Calculated properties

* VO2(B) (C2/m): r2SCAN+U largest atomic moment 0.82 μB, lead of parallel spins over the best other order 5.9 meV per magnetic atom
* NiPt (R-3m), double counting: fixed, bands: r2scan, kelvin: 600: r2SCAN+DMFT at 600 K with a fixed double counting, paramagnetic paramagnet's gap by DMFT 0.0 eV, paramagnet's largest lasting local moment along one axis by DMFT 0.41 μB, largest instantaneous local moment along one axis by DMFT 1.03 μB; vs expt.: Pt0.5Ni0.5 (alloy, disordered fcc, Fm-3m): band gap = 0 eV (a metal, no gap)
* Nb2SrBa2As4 (P21/c): r2SCAN formation energy -0.99 eV per atom
* TaCN3 (P63/m): r2SCAN+rVV10 formation energy -0.62 eV per atom
* Sn2GeO6 (Pbcn): r2SCAN+rVV10 magnetic moment 0.00 μB per atom
* CuVSi2 (I-4m2): r2SCAN magnetic moment 0.00 μB per atom
* CoFe4Nb4Sb4 (P-43m), (111) surface plane: r2SCAN+rVV10 surface energy 1.91 J/m²
* BiV3Zr2 (P63/mmc), double counting: fixed, bands: pbesol, kelvin: 600: PBEsol+DMFT at 600 K with a fixed double counting magnetic ions' share of the states at the poorer edge of the gap by DMFT, taken as 0 if there is no gap or a wide band sets it 0.00 %
* GaIn7Fe6O21 (P63/m): r2SCAN+U theoretical band gap 2.18 eV
* Mo2FeB2 (P4/mbm): r2SCAN density 8.50 g/cm³, energy above competing phases -32 meV/atom, cohesive energy 6.11 eV/atom, states at Fermi level 0.38 per eV per atom; vs expt.: density = 8.441 g/cm³
* Sn6Rh2Ge (Pmmn): r2SCAN volume 23.2 Å³ per atom
* TiSeF8 (P21): r2SCAN+rVV10 volume 14.1 Å³ per atom
* CoZnSr2O4 (Cmc21): r2SCAN+U largest atomic moment 2.41 μB, magnetisation 0.00 T, lead of parallel spins over the best other order -2 meV per magnetic atom
* Sr3Si2O7 (I4/mmm): r2SCAN shear modulus 104 GPa, Young's modulus 258 GPa
* MoMn (Cmme), (113) surface: r2SCAN surface energy 2.32 J/m²
* AuCu2Ti (Pmmn), (100) surface plane: r2SCAN surface energy 1.80 J/m²